Simulation summary

SrCa2Pt9 (R-3m, no. 166), tantalum at the strontium position, site fraction 1/4
functional: PBEsol
electronic DOS in a window of about ±0.4 eV centered on the Fermi energy: 0.593 states/eV per atom

La2Pd4As3P (P-4m2, no. 115), neutral palladium monovacancy (site 2 of 3), 40 atoms per supercell
functional: OFR2
electronic DOS in a window of about ±0.4 eV centered on the Fermi energy: 0.399 states/eV per atom

HfZr3S6 (C2/m, no. 12), selenium at the sulfur position (site 2 of 2), site fraction 1/18
functional: r2SCAN+SOC
remark: doubtful: the cells may differ in a second way, such as a distortion that only some of them made, so their differences needn't come from the stated change
electronic DOS in a window of about ±0.4 eV centered on the Fermi energy: 0.338 states/eV per atom

NbIr (P4/mmm), Al substituting for Nb, 12.5% Al
functional: PBEsol
electronic DOS in a window of about ±0.4 eV centered on the Fermi energy: 0.632 states/eV per atom

Ba4GeP (P4/mmm, no. 123), neutral barium monovacancy, 24 atoms per supercell
functional: r²SCAN
remark: doubtful: the average over energy may be far from the value at the Fermi level itself, and can even change the other way
electronic DOS in a window of about ±0.4 eV centered on the Fermi energy: 0.492 states/eV per atom

Ti3Si (Cmcm, no. 63), aluminum at the silicon position, site fraction 1/8
functional: WC
electronic DOS in a window of about ±0.4 eV centered on the Fermi energy: 1.015 states/eV per atom

Zr2Ta2Se7S (Pm), close pair
functional: r2SCAN+D3(BJ)
electronic DOS in a window of about ±0.4 eV centered on the Fermi energy: 0.361 states/eV per atom

YIr6Ge3Si (P-6m2, no. 187)
functional: LAK
electronic DOS in a window of about ±0.4 eV centered on the Fermi energy: 0.315 states/eV per atom

Ca4AgAu2Bi (R-3m, no. 166)
functional: LDA
electronic DOS in a window of about ±0.4 eV centered on the Fermi energy: 0.462 states/eV per atom

V3B4 (C2/m, no. 12)
functional: PBEsol
electronic DOS in a window of about ±0.4 eV centered on the Fermi energy: 0.394 states/eV per atom

ZrBi (P213, no. 198), neutral bismuth monovacancy, 32 atoms per supercell
functional: PBEsol
electronic DOS in a window of about ±0.4 eV centered on the Fermi energy: 0.631 states/eV per atom

AgIn5 (P4/mmm), Cd substituting for In (site 3 of 3), 1 in 20
functional: HSE06
electronic DOS in a window of about ±0.4 eV centered on the Fermi energy: 0.385 states/eV per atom

In7N3P3As (Cm, no. 8), zinc at the indium position (site 3 of 7), site fraction 1/14
functional: optB88-vdW
electronic DOS in a window of about ±0.4 eV centered on the Fermi energy: 0.128 states/eV per atom

MnIrPt2 (P4/mmm, no. 123)
functional: HISS
electronic DOS in a window of about ±0.4 eV centered on the Fermi energy: 0.491 states/eV per atom
maximum local spin moment: 4.410 μ_B

Ti4Ga2CN (P-3m1, no. 164), lead at the titanium position (next to 3 C), site fraction 1/16
functional: HSE06
electronic DOS in a window of about ±0.4 eV centered on the Fermi energy: 0.302 states/eV per atom

VHf4TaC6 (P1), neutral C vacancy (next to 4 Hf and 2 V), 36-atom cell
functional: r2SCAN+SOC
electronic DOS in a window of about ±0.4 eV centered on the Fermi energy: 0.260 states/eV per atom